Calculated properties

optPBE-vdW gives strontium tin lead oxide (Sr8SnPbO12) (space group R-3, No. 148) an energy of mixing from Sr4SnO6 and Sr4PbO6 in the R-3c structure of 0.579 meV/atom.